Calculated properties

Compound  Symmetry  Case  Functional  Remark  Result
In6Al3GaP2As8  C2  -  HSE06  -  theoretical band gap 1.25 eV
LaCuAu$_2$  No. 63  -  r2SCAN  -  formation energy -0.55 eV per atom
PtCoGe  No. 156  -  r2SCAN  doubtful: it relaxed to a cell whose proportions differ from the given one's by over 8%  transverse speed of sound in a polycrystal 1.753 km/s; elastic Debye temperature 242.9 K
FeCo5Al6  Cmmm  (010) surface, 6.0 Å film  EAM (force field)  -  surface energy 1.38 J/m²